- Y5Fe2Ni (P3m1), temperature: 300: Boltzmann equation in r²SCAN+rVV10 mean relative phonon linewidth at 300 K (BTE, r2SCAN) 13.50 %
- Mg2ZrCrC2N2 (P63/mmc, No. 194), temperature: 300: Boltzmann equation in r²SCAN mean relative phonon linewidth at 300 K (BTE, r2SCAN) 1.29 %, fractional contribution of intermode tunnelling to κ_ph at T = 300 K from the phonon Boltzmann equation in r2SCAN 1.75 %